DFT results

trigonal LiZrSe<sub>2</sub> (P-3m1, #164) | LDA (remark: doubtful: it includes the strain energy of another functional's geometry) | E<sub>form</sub> -1.42 eV/atom
rhombohedral CsYIn<sub>2</sub>Cl<sub>6</sub> (R3, #146), Zn substituting for In (ZnIn) (site 2 of 2), 1/6 substitution | GGA-PBEsol | ΔE<sub>sub</sub> 1.40 eV
YHf5In8 (Cm), middle pair | GGA-PBEsol (remark: doubtful: the result may have an error that comes from the set-up or the analysis) | defect–defect interaction energy (negative if attractive) -0.184 eV
Bi<sub>5</sub>SbS<sub>3</sub>Te<sub>6</sub>, neutral Bi on the S site (BiS) (site 2 of 3) in a sheet, 30-atom supercell | r2SCAN+D3(BJ)-ATM (remark: doubtful) | E<sub>vac</sub> − E<sub>F</sub> 5.32 eV